Simulation summary

the reaction CoH* + H* → Co* + H2* on Si-terminated CoSi2(111) / r²SCAN+rVV10//rev-vdW-DF2 (remark: this method puts whole depositions too far uphill) / reaction energy with each species adsorbed separately 0.56 eV
bare Ti(0001) surface, etch step HCl(g) → Cl (on 3 Ti) + H (on 3 Ti) (HCl breaking its H-Cl bond), A = 1.19 nm² per surface cell / r²SCAN+rVV10 (remark: not checked against measurements; r2SCAN+rVV10's magnetism here may be an artefact) / ΔE_rxn (separated reactants → product) -4.15 eV
the reaction CO2* → CO* + O* on Si-terminated Mo3Si(110) / RPBE//rev-vdW-DF2 (remark: not checked against measurements) / reaction energy with each species adsorbed separately -1.26 eV
amorphous SiO2 with 4.1 OH per nm², reaction O-H* + MoO2Cl2 → O-MoO2Cl* + HCl at a full inhibitor layer of acetic acid (bound by AcOH + OH* → C2H3O2* + H2O; 3.4 per nm²), less one molecule per cell,, 1.45 nm² cell / r²SCAN+rVV10 (remark: not checked against measurements; one patch of a glass that a learned potential made; the separated products may be too high; the slab has a lower form) / ΔE_rxn (separated reactants → separated products) 0.05 eV
bare Mo(110) surface, reaction AlMe2(OiPr) → AlMe2* + OiPr* (AlMe2(OiPr) = isopropoxodimethylaluminium), slab cell with a surface area of 1.12 nm² / RPBE//r²SCAN+rVV10 (remark: not checked against measurements; other bonds change too) / reaction energy from the separated reactants to the adsorbed products -0.86 eV
Si(110), with one H on each top Si atom, etch step (*Si)(*SiH)SiF2 + F(g) → (*SiH)SiF3 + *Si• (F• breaking the Si-Si back bond; once the site has reacted with 1 HF), 1.25 nm² cell / HSE06-D3(BJ)//r²SCAN+rVV10 with a CCSD(T) cluster correction (remark: not checked against measurements) / ΔE_rxn (separated reactants → product) -4.56 eV
reaction Ir(acac)(CO)2* → Ir(CO)2* + acac* on Si-terminated IrSi(011) (axes b < a < c), acac: acetylacetonate / RPBE//rev-vdW-DF2 (remark: this method puts whole depositions too far uphill) / reaction energy with each species adsorbed separately -1.10 eV
dissociation of adsorbed CH₃CH₂CH into adsorbed CH₃CH₂C and H on Ir(211) / RPBE//rev-vdW-DF2 (remark: not checked against measurements) / reaction energy with each species adsorbed separately -0.48 eV
splitting of chemisorbed CH₃CCHC(CH₂)O into adsorbed CH₃CCHCCH₂ and an oxygen adatom on Al-terminated θ-CuAl₂(001) / r²SCAN+rVV10//rev-vdW-DF2 (remark: not checked against measurements) / reaction energy with each species adsorbed separately -1.30 eV
OH-covered m-ZrO₂(1̄11) with 4.5 nm⁻² bridge-bonded OH, etch step *Zr + *OH + HCl(g) → *Zr-Cl + H2O(g) (HCl turning OH into H2O), A = 1.33 nm² per surface cell / RPBE//r²SCAN+rVV10 (remark: not checked against measurements) / ΔE_rxn (separated reactants → separated products) -0.54 eV / lowest reaction energy found among the sites, separated reactants to separated products -0.54 eV / reaction energy from the separated reactants to the adsorbed products, before desorption -1.18 eV / E_des(product) 0.64 eV
bare W(110) surface, reaction [S]* + HfCp2Cl2 → Cl* + [S]Hf(C5H5)2Cl* (HfCp2Cl2 = dichlorobis(cyclopentadienyl)hafnium) at a full inhibitor layer of butanethiol (bound by BuSH → C4H9* + S* + ½ H2; 2.7 per nm²), slab cell with a surface area of 1.48 nm² / optB88-vdW//r²SCAN+rVV10 (remark: not checked against measurements; the separated products may be too high) / ΔE_rxn (separated reactants → separated products) 3.56 eV
the reaction CH3C(C)CH* → CH3CC* + CH* on Al/Sc-terminated Al3Sc(111) / r²SCAN+rVV10//rev-vdW-DF2 (remark: not checked against measurements) / reaction energy with each species adsorbed separately 0.50 eV
bare Pt(111) surface, reaction MoCp2H2 → MoH(C5H5)2* + H* (MoCp2H2 = bis(cyclopentadienyl)dihydridomolybdenum), slab cell with a surface area of 1.07 nm² / rev-vdW-DF2//r²SCAN+rVV10 (remark: not checked against measurements; its electronic state is in doubt) / reaction energy from the separated reactants to the adsorbed products -2.01 eV
dissociation of adsorbed CH₂CH₂OH into adsorbed CH₂CHOH and H on Ru(0001) / rev-vdW-DF2 (remark: not checked against measurements) / reaction energy with each species adsorbed separately -0.39 eV
amorphous Al₂O₃ with 7.2×10¹⁴ OH/cm², reaction C4H10O3P* + H2 → BuPO3H2 + H* at a full inhibitor layer of butylphosphonic acid (bound by BuPO3H2 + OH* → PC4H10O3* + H2O; 5.4 per nm²), slab cell with a surface area of 1.11 nm² / r²SCAN+rVV10 (remark: this method missed its lab check on layers' densities and losses; one patch of a glass that a learned potential made; other bonds change too; the reference surface relaxed to a lower form; the slab has a lower form) / ΔE_rxn (separated reactants → separated products) 2.76 eV / energy of desorption of the volatile product 1.11 eV
surface reaction NH₂* + O* → NH* + OH* on the Al-terminated Al₃Ti(110) surface / RPBE//rev-vdW-DF2 (remark: not checked against measurements) / reaction energy with each species adsorbed separately 0.55 eV
2×1-reconstructed Si(001), otherwise H-terminated, reaction Si2H5* → SiH* + SiH4(g) (elimination from an adsorbed fragment; the group's SiH3 leaves with one of its own H atoms) at the two atoms of one dimer (Ge-Si2H5 and Ge-H), lateral cell area of 2.36 nm² / HSE06-D3(BJ)//r²SCAN+rVV10 (remark: not checked against measurements) / E_rxn to fully separated products 2.04 eV / ΔE_rxn (adsorbed products, before desorption) 1.84 eV / energy required to desorb the gaseous product 0.20 eV
dissociation of adsorbed CNC(CH₃)(O)NC into adsorbed CNC(CH₃)NC and O on Ni(111) / rev-vdW-DF2 (remark: not checked against measurements) / reaction energy with each species adsorbed separately -1.42 eV
hydrogenated amorphous silicon carbide (a-SiC:H, 42 at.% H, Si₄₀C₄₄H₆₀ cell), reaction Si-H + HF → Si-F + H2 of one molecule with one Si-H bond, one representative 1.51 Å bond, attacked Si coordinated by 1 H and 3 C, leaving H by 1 Si / r²SCAN+rVV10 (remark: this method missed its lab check on reaction energies; the glass is a bond-switching model) / reaction energy ΔE (from the isolated molecule and bare glass, byproduct released as gas, negative if favorable) -1.42 eV
the reaction RhH(PF3)2* + H* → Rh(PF3)2* + H2* on Rh(111) / optB88-vdW//rev-vdW-DF2 (remark: this method puts whole depositions too far uphill; a bond is so stretched that an adsorbate may be little more than its pieces; a ligand is bound by another atom than usual) / reaction energy with each species adsorbed separately 0.59 eV
bare TiN(100) slab, reaction Ru(EtCp)2 → C14H17Ru* + H* (by C-H scission, on the surface's metal atoms; Ru(EtCp)2 = bis(ethylcyclopentadienyl)ruthenium) at a full inhibitor layer of methanethiol (bound by MeSH → CH3S* + ½ H2; 6.2 per nm²), less one molecule per cell,, slab cell with a surface area of 1.78 nm² / r²SCAN+rVV10 (remark: not checked against measurements) / reaction energy from the separated reactants to the adsorbed products 1.32 eV
amorphous Ta₂O₅ with 4.7×10¹⁴ OH/cm², reaction [C4H9O3P]H* + HfCl4 → [C4H9O3P]HfCl3* + HCl at a full inhibitor layer of butylphosphonic acid (bound by BuPO3H2 + OH* → PC4H10O3* + H2O; 4.7 per nm²), less one molecule per cell,, slab cell with a surface area of 1.27 nm² / r²SCAN+rVV10 (remark: not checked against measurements; a chelated product may be lower; one patch of a glass that a learned potential made; the reference layer relaxed to a lower form; the slab has a lower form) / ΔE_rxn (separated reactants → separated products) -0.34 eV
Cu₂O(100) with 5.6 bridging OH/nm² (model of native copper oxide), reaction O-H* + MoCp2H2 → O-MoH2(C5H5)* + CpH (with that O pulled off the surface; MoCp2H2 = bis(cyclopentadienyl)dihydridomolybdenum), slab cell with a surface area of 1.43 nm² / rev-vdW-DF2//r²SCAN+rVV10 (remark: not checked against measurements; other bonds change too) / reaction energy from the separated reactants to the adsorbed products 0.18 eV / ΔE_rxn (separated reactants → separated products) 0.20 eV / energy of desorption of the volatile product 0.02 eV
formation of CHNH* and H* from CH₂NH* on the Mo/N-terminated β-Mo₂N(001) slab / RPBE//rev-vdW-DF2 (remark: not checked against measurements) / reaction energy with each species adsorbed separately 0.04 eV
SrO termination of the clean tetragonal SrTiO₃(001) surface, etch step HBr(g) → Br (on 2 Sr) + H (on 1 O) (HBr splitting its H-Br bond, starting over Sr and O), A = 1.21 nm² per surface cell / rev-vdW-DF2//r²SCAN+rVV10 (remark: not checked against measurements) / ΔE_rxn (separated reactants → product) -2.61 eV
splitting of SiF₂N(CH₃)₂* into N(CH₃)₂* and SiF₂* on the tetragonal WSi₂(112) surface with silicon as the outermost layer / rev-vdW-DF2 (remark: not checked against measurements) / reaction energy with each species adsorbed separately 0.44 eV
surface dissociation step NHNH(ad) → 2 NH(ad) on HfN(100), Hf/N termination / r²SCAN+rVV10//rev-vdW-DF2 (remark: not checked against measurements; the program warned about an electronic state) / reaction energy with each species adsorbed separately -0.78 eV
amorphous WO₃ with 4.1 OH/nm² (model of the native oxide on W), reaction O-H* + Mo(NtBu)2(NMe2)2 → O-Mo(NtBu)(NHtBu)(NMe2)2* (Mo(NtBu)2(NMe2)2 = bis(tert-butylimido)bis(dimethylamido)molybdenum), slab cell with a surface area of 1.46 nm² / optB88-vdW//r²SCAN+rVV10 (remark: not checked against measurements; one patch of a glass that a learned potential made) / reaction energy from the separated reactants to the adsorbed products -2.08 eV
organosilica glass (SiCOH) with Si:CH3 = 3:2 (model composition Si₂₇C₁₈O₄₅H₅₄), reaction Si-CH3 + NH3 → Si-NH2 + CH4 of one molecule with one Si-CH3 bond, a single typical 1.84 Å bond between the attacked Si (bound to 3 O, 1 C) and the leaving C (bound to 3 H, 1 Si, angles to the bond 109°, 111°, 113°) / r²SCAN+rVV10 (remark: this method missed its lab check on reaction energies; the glass is a bond-switching model) / reaction energy ΔE (from the isolated molecule and bare glass, byproduct released as gas, negative if favorable) -0.71 eV
the reaction Mo((CH3)3CN)2(N(CH3)2)2* → Mo((CH3)3CN)2(N(CH3)2)* + N(CH3)2* on Si-terminated hexagonal MoSi2(10-11) / RPBE//rev-vdW-DF2 (remark: this method puts whole depositions too far uphill) / reaction energy with each species adsorbed separately -1.97 eV
the reaction Ta(CH3)(NH2)Cl2* → Ta(CH3)(NH)Cl2* + H* on N-terminated ε-TaN(10-11) / optB88-vdW//rev-vdW-DF2 (remark: this method puts whole depositions too far uphill) / reaction energy with each species adsorbed separately -1.34 eV
reaction cyclo[CH(SiH3)CHCHCHCH]* → (Cp)* + SiH3* on Si/Ti-terminated C54-TiSi2(131) (axes a < b < c) / r²SCAN+rVV10//rev-vdW-DF2 (remark: not checked against measurements) / reaction energy with each species adsorbed separately -1.32 eV